{"formula": "MoSSe", "case": "sheet, -0.75% uniaxial strain in its plane, at right angles to a shortest lattice vector", "xc": "PBE", "remark": "doubtful", "directional harmonic mean hole mass ⟨1/mh*⟩⁻¹ [m_0]": 0.668}
{"formula": "Cu5W", "sg": "P6322", "case": "external pressure of 9 GPa", "xc": "r2SCAN", "lattice constant a [Å]": 4.407, "c-axis length [Å]": 8.443, "ρ [g/cm^3]": 11.73, "average nearest-neighbour interatomic distance [Å]": 2.527, "smallest first-neighbour distance of tungsten [Å]": 2.545, "maximum first-shell W–neighbour separation r_max [Å]": 2.577}
{"formula": "SnPb3Te4", "sg": "P4/mmm", "case": "(001)-plane biaxial strain: +2.4%, cell clamped out of plane", "xc": "PBE", "remark": "doubtful", "E_strain [meV/atom]": 12.98}
{"formula": "BiLiO3", "sg": "R3c", "xc": "PBEsol", "V/N [A^3/atom]": 11.6}
{"formula": "ZnMgSe2", "sg": "R3m", "xc": "LDA", "remark": "without LO-TO splitting", "highest optical phonon frequency at Γ [cm⁻¹]": 304}
{"formula": "PbGeO2", "sg": "P4/nmm", "xc": "LDA", "heat of formation [eV per atom]": -1.20}
{"formula": "CrCa2P2O9", "sg": "P21/m", "xc": "r2SCAN", "magnetization M [Bohr magnetons per atom]": 0.14}
{"formula": "BaGeF6", "sg": "R-3m", "case": "(0001)-plane biaxial strain: +2.4%", "xc": "MACE-MPA-0 (machine-learned potential)", "E_strain [meV/atom]": 4.578, "average of the two in-plane principal stresses (tension taken as positive) [GPa]": 1.915}
{"formula": "GeBiSbSe4", "sg": "I-4m2", "case": "external pressure of 3 GPa", "xc": "PBEsol", "lattice constant a [Å]": 5.629, "c-axis length [Å]": 11.07, "ρ [g/cm^3]": 6.808, "average nearest-neighbour interatomic distance [Å]": 2.753, "smallest first-neighbour distance of selenium [Å]": 2.670, "maximum first-shell Se–neighbour separation r_max [Å]": 2.866}
{"formula": "BiAsO4", "sg": "P-4m2", "case": "in the unit cell of BiVO4", "xc": "PBE", "average nearest-neighbour interatomic distance [Å]": 2.033, "mean distance d_avg of the 4 nearest atoms from the As site [Å]": 1.913}
{"formula": "MnCo2Fe3", "sg": "Cmmm", "xc": "PET-OMat-S (machine-learned potential)", "G_VRH [GPa]": 89.99, "aggregate Young's modulus Y (VRH) [GPa]": 233.6}
{"formula": "Bi4NO4Br", "sg": "C2/m", "case": "in the unit cell of Bi4NO4I", "xc": "TPSS", "theoretical band gap [eV]": 0.59}
{"formula": "V2Ag4O7", "sg": "P-3m1", "xc": "PBE", "effective mass of electrons [m_0]": 0.57}
{"formula": "TiHfSr2O6", "sg": "I4/m", "case": "(110)-plane biaxial strain: +3%, cell clamped out of plane", "xc": "PBEsol", "average nearest-neighbour interatomic distance [Å]": 2.134, "smallest first-neighbour distance of strontium [Å]": 2.666, "maximum first-shell Sr–neighbour separation r_max [Å]": 3.160}
{"formula": "Al3PAsSb", "sg": "P3m1", "xc": "PBEsol", "theoretical smallest direct gap [eV]": 0.631}
{"formula": "SnCdLi2S4", "sg": "Pmn21", "case": "(010)-plane biaxial strain: +3%", "xc": "PBE", "effective mass of electrons [m_0]": 0.26}
{"formula": "AgHF2", "sg": "R-3m", "xc": "RPBE", "heat of formation [eV per atom]": -1.38}
{"formula": "AlZnScO4", "sg": "R3m", "case": "(0001)-plane biaxial strain: -3%", "xc": "PBEsol", "effective mass of electrons [m_0]": 0.42}
{"formula": "Sb8Se3Te", "sg": "P3m1", "case": "-2.4% biaxial strain in the (0001) plane", "xc": "PET-OMat-S (machine-learned potential)", "remark": "doubtful: it relaxed to a cell whose proportions differ from the given one's by over 8%", "E_strain [meV/atom]": 7.706, "average of the two in-plane principal stresses (tension taken as positive) [GPa]": -1.713}
{"formula": "AlTiBi2O6", "sg": "P4/mmm", "xc": "PBE", "heat of formation [eV per atom]": -1.99}
{"formula": "NiCo2Si6", "sg": "I4/mmm", "xc": "GFN1-xTB (tight binding)", "V/N [A^3/atom]": 14.0}
{"formula": "CdCuMg2", "sg": "Fm-3m", "case": "in the unit cell of Mg2AuCd", "xc": "PBE", "average DOS within approximately ±0.2 eV of the Fermi level [states/eV per atom]": 0.298, "Fermi velocity averaged over the Fermi surface [10⁵ m/s]": 12.00}
{"formula": "Al2LuLaO6", "sg": "R3", "case": "(0001)-plane biaxial strain: +0.5%", "xc": "CHGNet 0.3.0 (machine-learned potential)", "E_strain [meV/atom]": 0.632, "average of the two in-plane principal stresses (tension taken as positive) [GPa]": 1.888}
{"formula": "NbHf", "sg": "Pm-3m", "xc": "PET-OMat-S (machine-learned potential)", "V/N [A^3/atom]": 20.0}